Task: estimate the r2SCAN+rVV10 result for a free-standing h-BN monolayer with one HCl molecule on it and a four-atom pore (one N and its three neighbours removed) whose 6 edge atoms are replaced by O (physisorbed configuration).
Answer: distance between the closest pair of molecule H and sheet B atoms 2.90 angstrom, Cl-H bond length in the molecule 1.289 Å, maximum atomic displacement Δr_max within the membrane 0.05 angstrom and net spin magnetisation 0.00 μB